Q: What does r2SCAN give for RbHg(HF2)F4 (space group P-1)?
A: The energy separation ΔE to the next valence band is 0.24 eV.

Q: What does r2SCAN give for praseodymium diarsenide (PrAs2) (space group P21/c)?
A: The energy separation ΔE to the next valence band is 0.66 eV.

Q: What does r2SCAN+rVV10 give for Y3SBr7 (space group P3m1)?
A: The energy separation ΔE to the next valence band is 0.14 eV.

Q: What does r2SCAN give for La2Al4O9 (space group Pbam)?
A: The energy separation ΔE to the next valence band is 0.00 eV.

Q: What does r2SCAN give for RbLiSiF6 (space group P312)?
A: The energy separation ΔE to the next valence band is 0.00 eV.

Task: estimate the r2SCAN+rVV10 result for dihydropentaborane (B5H11) (space group P21/c).
Answer: energy separation ΔE to the next valence band 0.00 eV

Task: estimate the r2SCAN result for cesium vanadium trioxide (CsVO3) (space group Pbcm).
Answer: energy separation ΔE to the next valence band 0.00 eV

Task: estimate the r2SCAN result for YBiMg2O6 (space group R3).
Answer: energy separation ΔE to the next valence band 0.01 eV

Q: What does r2SCAN give for BiSbTeO6 (space group P-31c)?
A: The energy separation ΔE to the next valence band is 0.73 eV.

Q: What does r2SCAN+rVV10 give for C11H8Br3O7Re (space group P-1)?
A: The energy separation ΔE to the next valence band is 0.06 eV.

Q: What does r2SCAN+rVV10 give for CsRb2AgS2 (space group Pnnm)?
A: The energy separation ΔE to the next valence band is 0.00 eV.

Task: estimate the r2SCAN+rVV10 result for LaSCl (space group P4/nmm).
Answer: energy separation ΔE to the next valence band 0.00 eV

Q: What does r2SCAN give for BaSn(SO4)2 (space group P-3)?
A: The energy separation ΔE to the next valence band is 1.07 eV.

Q: What does r2SCAN+rVV10 give for Tl2YAcSe4 (space group P2/m)?
A: The energy separation ΔE to the next valence band is 0.70 eV.

Task: estimate the r2SCAN+rVV10 result for SrH2Br4 (space group I-42d).
Answer: energy separation ΔE to the next valence band 0.03 eV

Q: What does r2SCAN+rVV10 give for C9H9N3O5 (space group P21)?
A: The energy separation ΔE to the next valence band is 0.00 eV.

Task: estimate the r2SCAN result for divanadium pentoxide (V2O5) (space group Fdd2).
Answer: energy separation ΔE to the next valence band 0.00 eV

Q: What does r2SCAN+rVV10 give for lizardite (Mg3Si2O5(OH)4) (space group P31m)?
A: The energy separation ΔE to the next valence band is 0.00 eV.

Q: What does r2SCAN give for wurtzite ZnS (space group P63mc)?
A: The energy separation ΔE to the next valence band is 0.00 eV.

Task: estimate the r2SCAN+rVV10 result for Cs2Y2ZrSe6 (space group C2/m).
Answer: energy separation ΔE to the next valence band 0.00 eV

Q: What does r2SCAN give for BaYF5 (space group C2/c)?
A: The energy separation ΔE to the next valence band is 0.02 eV.

Q: What does r2SCAN+rVV10 give for Ba3Sr2CaS6 (space group C2/m)?
A: The energy separation ΔE to the next valence band is 0.00 eV.

Task: estimate the r2SCAN+rVV10 result for TlYMgBr6 (space group P-31c).
Answer: energy separation ΔE to the next valence band 0.42 eV

Q: What does r2SCAN give for KLuZnS3 (space group Cmcm)?
A: The energy separation ΔE to the next valence band is 0.03 eV.